Computed values

r²SCAN predicts that intermetallic Mg₂Ag₂Zn₁₅ (R3̄m, no. 166) has a lightness (L*) of 90, a CIE a* of -2, a color parameter b* of -1 and a chroma C* of 2.